| Compound | Space group | System | Method | E_surf [J/m²] |
|---|---|---|---|---|
| Au5Ag4Zn4 | I4/m | (110) surface, 21.3 Å film | r²SCAN | 1.05 |